Simulation summary

| formula | space group | case | theory | mean outward displacement of first-shell atoms from the defect site [Å] | largest atomic shift in the host crystal [Å] |
|---|---|---|---|---|---|
| Ga2AuRhSr | P4/nmm | neutral vacant Sr site, 30-atom cell | r2SCAN | -0.022 | 0.050 |
| gallium tantalate | Pnc2 | neutral vacant Ta site, 24-atom cell | r2SCAN | 0.107 | 0.184 |
| PdTi2Si2 | C2/m | neutral Si-on-Pd antisite defect, 30-atom cell | r2SCAN | 0.010 | 0.175 |
| BiSbTe | Pnma | neutral Sb vacancy, 24-atom cell | r2SCAN | -0.531 | 1.677 |
| PtZrSe2Te2 | P3m1 | neutral vacant Zr site (next to 3 Se and 3 Te), 36-atom cell | r2SCAN+rVV10 | -0.017 | 0.418 |
| Cu2Tl2GeTe4 | Fmm2 | neutral vacant Te site (site 2 of 2), 36-atom cell | r2SCAN | 0.269 | 0.675 |
| Ba2AlTe4 | P21/m | neutral Te vacancy (site 2 of 3), 28-atom cell | r2SCAN | -0.504 | 0.579 |
| TaWN | P31m | neutral N vacancy (site 2 of 2), 27-atom cell | r2SCAN | -0.043 | 0.060 |